DFT results

1. MnAl₂GeO₆ (space group R3), on the lattice of MnAl2SnO6: PBEsol bulk modulus 160 GPa
2. Zr₆RuCd₂ (space group P6̄2m): r²SCAN bulk modulus 99 GPa
3. CrIr₄Rh₂Pd (space group P4̄m2): PET-OMat-S (machine-learned potential) bulk modulus 273 GPa
4. TiPd₇ (space group P6̄m2): PBEsol bulk modulus 204 GPa
5. MgAl2P2 (space group P63/mmc): PBEsol+D3 bulk modulus 78 GPa
6. MgAu₂Ga (space group Fm3̄m): HSE06 bulk modulus 95 GPa
7. V₄CoSe₈ (space group C2/m): PET-OMat-S (machine-learned potential) bulk modulus 48 GPa
8. Cu2SnS2Te (space group Imm2): PET-OMAD-S (machine-learned potential) bulk modulus 65 GPa